Simulation summary

Crystal	Symmetry	Case	Functional	Remark	Eb to the dislocation (Eb > 0 attractive), EF − E_VBM = 0.09 eV [eV]	Eb to the dislocation (Eb > 0 attractive), EF − E_VBM = 0.97 eV [eV]
silicon (Si)	Fd3̄m	Si-site Be impurity at the 90-degree Shockley partial dislocation, Burgers vector 1/6⟨112⟩, line along ⟨110⟩, glide plane (111), core structure: glide set, with the double-period reconstruction, one defect per 15.4 Å of line	HSE06 on r2SCAN geometries	the same calculation in r2SCAN missed its lab check	0.93	0.30